We ran DFT-HSE06 on tetragonal ScPb2TaO6 [P4/mbm, tetragonal] (-2% uniaxial deformation along [100]) and found that its mean atomic volume is 13.3 Å³/atom.